DFT results

L21 TiCu2Al; r²SCAN+D3(BJ)-ATM+SOC; electronic DOS in a window of about ±0.4 eV centered on the Fermi energy 0.401 states/eV per atom
Ag2AuSn (P4/mmm), neutral antisite Sn on the Au sublattice (SnAu), 32-atom supercell, referenced to the pure elements; PBEsol; defect formation energy 0.56 eV
In7P5As2 (I-4m2), Zn atom occupying an In lattice site (ZnIn) (site 2 of 4), 1-in-14 replacement; PBEsol; substitution energy 0.60 eV
BaSrGe3 (C2/c), Bi atom occupying a Ge lattice site (BiGe) (site 2 of 3), 1-in-18 replacement; PBEsol; substitution energy 0.14 eV
VCr5 (0 1 0) surface (Cmmm), 18.0 Å thick film; LDA; calculated bandgap 0.00 eV
Zr3Pd4Sb4 (I-42m); M06-SX; calculated bandgap 0.90 eV
TiPtGa (P63/mmc), (11-20) surface, 8.7 Å film; PET-MAD-S 1.6 (machine-learned potential); surface energy σ 2.03 J/m2
Pd5Al6 (C2/m), neutral Pd-on-Al antisite (13-fold site), 33-atom cell, Al-rich; HSE06 (remark: doubtful: it includes the strain energy of another functional's geometry); defect formation energy 2.68 eV
RuPt5 (1 1 0) surface (P4/mmm), 7.7 Å thick film; v2-sregTM; E_vac − EF 5.56 eV
Nb3Au2 (I4/mmm), Co atom occupying an Au lattice site (CoAu), doped with 10% cobalt; PBEsol; electronic DOS in a window of about ±0.4 eV centered on the Fermi energy 0.730 states/eV per atom
Ti8Si2CN3 (Cm); r²SCAN; mean atomic volume 12.2 Å^3/atom
RbVN2 (Fd-3m), neutral V vacancy, 32-atom cell; HSE06; calculated largest gap near EF 0.635 eV; calculated ε(lowest unoccupied) − ε(highest occupied) 0.000 eV; net spin magnetic moment per cell 5 μ_B; max. atomic spin moment ms 0.476 μ_B
Ba2SnGe (0 1 0) surface (Amm2), 10.3 Å thick film; r²SCAN; electronic DOS in a window of about ±0.2 eV centered on the Fermi energy 0.690 states/eV per atom
RbSbS2 (P-1), As atom occupying a S lattice site (AsS) (site 4 of 4), 1-in-16 replacement; LDA (remark: doubtful: the result may have an error that comes from the set-up or the analysis); max. atomic spin moment ms 0.257 μ_B
Pd4AgSn (C2/m); r²SCAN; mean atomic volume 16.0 Å^3/atom
Mg2AuGaSe4 (1 0 0) surface (I-42m), 14.8 Å thick film; LDA (remark: doubtful: it includes the strain energy of another functional's geometry); surface energy σ 0.76 J/m2
Mg2SnSiP4 (I-4), Pb atom occupying a Sn lattice site (PbSn), 1-in-8 replacement; AM05; calculated largest gap near EF 1.416 eV; calculated ε(lowest unoccupied) − ε(highest occupied) 1.416 eV
BeAs2 (C2/c), Li substituting for Be (site 1 of 2), 6.25% Li; r²SCAN; calculated largest gap near EF 0.505 eV; calculated ε(lowest unoccupied) − ε(highest occupied) 0.000 eV
RuNi3Si4 (R3); r²SCAN; cell parameter a 6.355 angstrom; unit cell dimension c 7.905 angstrom
Na2GaAlO4 (I-4); PBEsol; static k value 7.0
Rh4Ni5 (1 0 0) surface (I4/mmm), 11.6 Å thick film; PBEsol; E_vac − EF 4.53 eV
Y2CuGa (P4/mmm); r²SCAN; heat of formation -0.46 eV atom⁻¹
AuAl (Pnma); r²SCAN+SOC; mean atomic volume 17.1 Å^3/atom
Ag7Sn (Fm-3m), neutral Ag vacancy (next to 10 Ag and 2 Sn), 32-atom cell, Ag-rich; PET-OMAD-S (machine-learned potential); defect formation energy 0.70 eV
SbSI (C2/m), Se atom occupying an I lattice site (SeI), 1-in-12 replacement; rVV10; substitution energy 1.67 eV
FeNiAu2 (P4mm), Ag atom occupying a Ni lattice site (AgNi), 1-in-8 replacement; PBEsol+DMFT; maximum long-time d-shell magnetic moment in the paramagnetic phase 2.578 μ_B; max. instantaneous d moment 2.764 μ_B
RhGa4Al (I4/mcm), Sn substituting for Al, 1 in 4; BEEF-vdW (remark: doubtful); substitution energy 0.77 eV
Li2PdI6, sheet; r²SCAN; electron affinity χ 5.49 eV
Lu3Ru2Ni (P4/mmm); r²SCAN; electronic DOS in a window of about ±0.4 eV centered on the Fermi energy 0.516 states/eV per atom; shear modulus (VRH average) 57.84 GPa; Young's modulus (Voigt–Reuss–Hill average) 150.0 GPa; single-crystal elastic constant C11 227.1 GPa; single-crystal elastic constant C12 74.62 GPa; single-crystal elastic constant C13 71.64 GPa
FeCoPt6Cu8 (P-1); PBEsol; calculated bandgap 0.00 eV
BeCd2ZnS4 (R3m), (11-20) surface, 9.6 Å film; HSE06; calculated bandgap 3.01 eV
Fe4IrAl5 (P4/mmm); HSE06 (remark: doubtful: the run may have ended in a false, metastable or unconverged electronic or spin state); electronic DOS in a window of about ±0.2 eV centered on the Fermi energy 0.245 states/eV per atom; degree of spin polarisation around EF -21.52 %; max. atomic spin moment ms 2.489 μ_B